Within r2SCAN, Mg4CdS5 in I-4m2 is found to have a ΔEf of -1.48 eV per atom.

Na2Ba5Pt4Zn4C12 in P-3m1 (no spin) was studied in r2SCAN+rVV10, where its ΔEf equals -0.35 eV per atom.

Within r2SCAN, BaTiTeO6 in Pnma is found to have a ΔEf of -2.43 eV per atom.

Pt2SnSi in P21/m was studied in PBEsol, where its ΔEf equals -0.61 eV per atom.

BaAu2SnSe4 in P422 was studied in r2SCAN, where its ΔEf equals -0.84 eV per atom.

BeHgSi2As4 in I-4 was studied in r2SCAN+rVV10, where its ΔEf equals -0.13 eV per atom.

In2W3Mo3Se3S3 in P-6 (no spin) was studied in r2SCAN+rVV10, where its ΔEf equals -0.44 eV per atom.

GaAl4P5 in Cmc21 was studied in r2SCAN+rVV10, where its ΔEf equals -0.68 eV per atom.

Within r2SCAN, SrTh3Al8 in P6/mmm is found to have a ΔEf of -0.41 eV per atom.

SrY2Al2Ge2Te3 in R3m was studied in r2SCAN, where its ΔEf equals -1.05 eV per atom.

Within r2SCAN, Mn11Pt29 in R-3m is found to have a ΔEf of -0.48 eV per atom.

Pb2YSbO6 in C2 was studied in r2SCAN, where its ΔEf equals -2.06 eV per atom.

TiNbAl in I4mm was studied in PBEsol, where its ΔEf equals -0.18 eV per atom.

Ag2PdCl4 in Pbca was studied in r2SCAN+rVV10, where its ΔEf equals -0.68 eV per atom.

LaPdPt2 in R-3m was studied in PBEsol, where its ΔEf equals -0.89 eV per atom.

Within r2SCAN, Ta6Al7 in R-3m is found to have a ΔEf of -0.31 eV per atom.

In experiments on ZnI2 (I41/acd), the formation enthalpy is -49.72 kcal/mol (298 K). ZnI2 in P1 was studied in r2SCAN+rVV10, where its ΔEf equals -0.64 eV per atom.

Sr7Co16RhO32 in Pm was studied in r2SCAN+U, where its ΔEf equals -1.64 eV per atom.

Within r2SCAN+rVV10, Zr3Te7 in Pmmn is found to have a ΔEf of -0.93 eV per atom.

Ti5CuAl4 in P4/m was studied in r2SCAN, where its ΔEf equals -0.39 eV per atom.

Within r2SCAN, BaCa3(O2)4 in P2/c is found to have a ΔEf of -2.11 eV per atom.

PdGaSnIrTe2 in P21/c was studied in r2SCAN+rVV10, where its ΔEf equals -0.44 eV per atom.

Within OFR2, IrPt6ZnSi4 in P-43m is found to have a ΔEf of -0.61 eV per atom.

Within r2SCAN, Zr4TiC5 in R-3m is found to have a ΔEf of -0.96 eV per atom.